Simulation summary

At the rev-vdW-DF2 level, *CH3NC(CH2)NCH2 + *O → *CH3NC(CH2)NCH + *OH on Ru(10-11) (remark: not checked against measurements) shows a ΔE_rxn (species adsorbed separately) of 0.30 eV.
At the RPBE//rev-vdW-DF2 level, the surface step MoBr* + H* → Mo* + HBr* on the Mo(321) surface (remark: this method puts whole depositions too far uphill) shows a ΔE_rxn (species adsorbed separately) of 2.72 eV.
At the HSE06-D3(BJ)//r2SCAN+rVV10 level, the reaction [C4H7O2]* + Ru(tmm)(CO)3 → [C4H7O2]Ru(tmm)(CO)2* + CO (Ru(tmm)(CO)3 = tricarbonyl(trimethylenemethane)ruthenium) at a full inhibitor layer of butanoic acid (bound by nPrCOOH + OH* → C4H7O2* + H2O; 3.4 per nm²), less one molecule per cell, on amorphous SiO2 with 4.1 OH per nm² (1.45 nm² cell) (remark: not checked against measurements; one patch of a glass that a learned potential made; the slab has a lower form) shows a final-state energy with products adsorbed, relative to reactants at infinite separation of 0.70 eV.